DFT results

According to DFT-LDA, ordered GaP0.5As0.25Sb0.25 (space group Cm, #8) (remark: doubtful: the gap is so narrow that the bands may be inverted) has an electron effective mass m* of 0.06 m_0.
According to rev-vdW-DF2, MoSeTe (space group P-6m2, #187) (+2.25% biaxial strain in the (0001) plane) (remark: doubtful: the gap is so narrow that the bands may be inverted) has a harmonic mean of the directional hole effective masses of 0.805 m_0.
According to PET-OMAD-S (machine-learned potential), cubic perovskite strontium titanium trioxide (-3% biaxial strain in the (111) plane) has a strain energy of 25.05 meV atom⁻¹ and an average of the two in-plane principal stresses (tension taken as positive) of -11.85 GPa.
According to DFT (PBEsol), ScIrSb (space group P-62m) has a N(E) within ~0.2 eV of E_F of 0.570 states/eV per atom, a polycrystalline shear modulus in the Voigt-Reuss-Hill approximation of 55.12 GPa, a modulus of elasticity (Hill average) of 148.2 GPa, a C11 of 256.2 GPa, a C12 of 128.8 GPa and a C13 of 108.3 GPa.